Compound	Symmetry	Case	Theory	DOS within ~0.4 eV of EF [states/eV per atom]
Pt8 Sr3 Y1	Cm	neutral platinum vacancy (V_Pt) (site 4 of 4), 36-atom cell	r2SCAN	0.560